DFT results

amorphous In-Zn oxide (In:Zn = 5:1), In atom (bonded to 5 O at 2.10 to 2.36 Å), defect-free, quenched sample 6 / HSE06 on r2SCAN geometries (remark: such values missed their lab check, which had only other elements; a learned potential made the glass) / ¹¹⁵In NQCC (C_Q) -220 MHz
amorphous In-Ga-Zn oxide (In:Ga:Zn = 1:4:1), Zn atom (bonded to 4 O; 3.89 Å from the defect) at an O vacancy (charge +2; the missing O was bonded to 2 Ga and 1 Zn; nearest metals Ga at 2.3 Å, Zn at 2.4 Å, Ga at 2.6 Å, Ga at 3.5 Å and Ga at 3.6 Å) / r2SCAN (remark: not checked against measurements; a learned potential made the glass; without the cell's charged background, about 0.2 eV higher per unit of positive charge; with the core hole its sign may differ) / initial-state Zn 1s core-level binding energy shift relative to the Zn average in the defect-free film 0.36 eV / Zn 1s BE shift (initial state only, same atom, defective minus pristine) 0.12 eV
O vacancy with added F near the interface of amorphous HfO2 on monolayer WS2, 1.1 Å into the amorphous HfO2 from interface 1 / HSE06+D3(BJ) (remark: one site in one model; the defect moves or rebonds away from this site; a lower structure may be missing; not checked against measurements) / passivation energy with atoms taken from or released to F2 molecules, E_F at mid-gap of 1L WS2 (negative exothermic) -3.90 eV / passivation reaction energy (negative if exothermic) from HF, releasing 1/2 H2 (Fermi level at mid-gap of monolayer WS2) -0.99 eV
β-carborundum, zinc dopant on a silicon site, net spin 1 μB at charge -1 and 0 μB at charge -2 / HSE06 (remark: such barriers missed their lab check, and real ones can be far lower) / classical electron capture barrier at charge -1 from the configuration coordinate diagram 0.12 eV / electron capture barrier from Marcus theory (initial charge state -1) 0.18 eV / Marcus-theory energy barrier to hole capture, initial charge -2 0.60 eV
defective BaZrO3 in the perovskite structure with 1 O vacancy and 1 Zr-site Ca per 8 f.u., lowest arrangement found, stress-free, space group Pm, pseudocubic axes a ≤ b ≤ c / PBEsol on r2SCAN+rVV10 geometries (remark: not checked against measurements) / avg. Ba Born effective charge (BEC, aa component) 2.80 e / ⟨Z*_bb⟩ of Ba 2.65 e / average c-axis Born charge of barium 2.71 e / avg. Zr Born effective charge (BEC, aa component) 5.60 e / ⟨Z*_bb⟩ of Zr 5.79 e / average c-axis Born charge of zirconium 5.79 e
clean Pt(111), ordered monolayer of the alcohol C12H26O (R-OH → RO* + ½ H2, R = dodecyl) / BEEF-vdW on rev-vdW-DF2 geometries (remark: this kind of calculation missed its lab check) / grafting density giving the lowest per-molecule energy (of 3.75, 4.28 and 5) 3.75 molecules/nm²
baddeleyite-type hafnium(IV) oxide, tungsten–silicon complex (W_Hf–Si_Hf), net spin 2 μB at charge 0 and 1 μB at charge -1, in a metastable form at charge 0 / HISS (remark: may be a broken-symmetry spin state; this method missed its lab check) / (0/1−) charge transition level above the VBM 4.17 eV / (0/1−) charge transition level below the CBM 2.40 eV
gas-phase dissociative ionization e⁻ + BPhCl2 → BPhCl + Cl⁺ + 2 e⁻ / r2SCAN-D4//ωB97X-D3(BJ) (remark: not checked against measurements) / thermochemical onset at 0 K 18.13 eV
HfSi(210) surface reaction SiBrI* → SiI* + Br* (Si-terminated slab, cell edges b < c < a) / RPBE//rev-vdW-DF2 (remark: not checked against measurements) / reaction energy with each species adsorbed separately -0.32 eV
outward diffusion of F at the Nb(110) surface, 1.6 F atoms/nm², from its most stable site 2.15 to 4.3 Å deep to that up to 2.15 Å deep / r2SCAN+rVV10 + harmonic transition-state theory on rescaled rev-vdW-DF2 geometries and vibrations (remark: not checked against measurements) / decadic logarithm of the 200 °C rate coefficient in s⁻¹ 3.9 / decadic logarithm of the 300 °C rate coefficient in s⁻¹ 5.4 / decadic logarithm of the 400 °C rate coefficient in s⁻¹ 6.5
α-cristobalite SiO2(101) with 4.9 single silanols per nm², band of the O-H stretch of weakly hydrogen-bonded OH bonded to Si (the 3rd highest in wavenumber of 3 such; one mode per cell) at the reacting site after the step O-H* + HfI4 → O-HfI3* + HI, 1.6 nm² cell / PBEsol (remark: the product may have lower forms) / average length of the stretching bonds 0.986 Å
the reaction O3* → O2* + O* on Ir(211) precovered with 1.8 CH2CHCH2 per nm², 1.09 nm² cell / optB88-vdW//rev-vdW-DF2 (remark: not checked against measurements; a stray imaginary mode, so a lower structure may lie near; an adsorbed state may be short-lived; it may split as it lands) / reaction energy with each species adsorbed separately -2.87 eV
LiF surface with (100) orientation, ligand transfer F* + CH3COCl → Cl* + CH3COF, which hands Cl to a top Li atom (originally bonded to 5 F), 1.18 nm² cell / ωB97M-V//r2SCAN+rVV10 (remark: not checked against measurements) / binding energy of the reactant on the surface before reaction (negative if bound) -0.39 eV / reaction energy from the separated reactants to the separated products 0.03 eV / reaction energy before product desorption, relative to the separated reactants -0.45 eV / desorption energy of the product molecule 0.48 eV
CH2CCHCCH on the (001) face of Al/Cu-terminated η2-CuAl in the b < c < a setting / rev-vdW-DF2 (remark: this method missed its lab check on binding energies) / ΔG of adsorption at 200 °C and a pressure of 10 Pa, harmonic adsorbate model -1.55 eV / ΔG of adsorption at 300 °C and a pressure of 10 Pa, harmonic adsorbate model -1.23 eV / ΔG of adsorption at 400 °C and a pressure of 10 Pa, harmonic adsorbate model -0.91 eV
amorphous Ga-Zn oxide (Ga:Zn = 2:1), O atom (bonded to 2 Ga and 1 Zn; to 3 Ga and 1 Zn without the defect; 1.94 Å from the defect) at an O vacancy (charge +2; the missing O was bonded to 2 Ga and 1 Zn; nearest metals Zn at 1.7 Å, Ga at 2.2 Å, Ga at 2.6 Å, Ga at 3.1 Å and Zn at 3.1 Å) / LAK on r2SCAN geometries (remark: such values missed their lab check; a learned potential made the glass; includes a lasting rearrangement of the glass) / C_Q(¹⁷O) 4.20 MHz
t-Hf0.5Zr0.5O2 (101) slab in vacuum (P42/nmc, 6 cation layers), indexed on a 3.6 × 3.6 × 5.2 Å cell, Hf and Zr in alternate planes, bare, doped with 1 Mg for Hf and 1 O vacancy per 45 Å² cell, dopants in the second cation layer / r2SCAN+rVV10 (remark: this method missed its lab check; the doped film is only metastable; includes the doped film's leaving its phase with the dopants in the middle) / Mg segregation energy relative to the central layer of the film, negative for favorable segregation -0.183 eV per Mg